According to r²SCAN, Sr3V2MoGe3 [Pmmn] has a largest atomic moment of 1.19 μB, a magnetisation of 0.00 T and a size of the spin polarisation at Fermi level of 0.00 %.

At the GGA-PBEsol level, Li2Co2NiRh3 [P-6m2] shows a volume of 12.2 Å³ per atom.

At the r²SCAN+DMFT at 600 K with a fixed double counting, paramagnetic level, orthorhombic TiNiSi [Pnma] (double counting: fixed, bands: r2scan, kelvin: 600) shows a paramagnet's gap by DMFT of 0.0 eV, a paramagnet's largest lasting local moment along one axis by DMFT of 0.08 μB and a largest instantaneous local moment along one axis by DMFT of 1.60 μB.

At the r²SCAN+rVV10 level, Tl2PdTe2 [Pbam] shows a volume of 29.2 Å³ per atom.

At the r²SCAN level, LiMnMoO4F [P-1] shows a density of 3.74 g/cm³, an energy above competing phases of 51 meV/atom and a cohesive energy of 5.20 eV/atom.

At the r²SCAN+rVV10 level, AgSbTe [P-1] shows an energy above competing phases of 61 meV/atom.

According to r²SCAN+U, CoIBr [I212121] has a bulk modulus of 9 GPa.

According to r²SCAN+U+rVV10, the (112) surface of Cs4MnCl6 [P4/mnc] has a surface energy of 0.29 J/m².

At the r²SCAN+rVV10 level, Cu2ZnGeTe3S [Cm] shows an energy of formation of -0.27 eV per atom.

According to r²SCAN, YFe3Si2 [P63/mmc] has a bulk modulus of 124 GPa.

According to r²SCAN+rVV10, SnOS [C2/c] has a net moment of 0.00 μB per atom.

At the r²SCANh level, TlCd2AuS4 [I4/m] shows a volume of 23.8 Å³ per atom.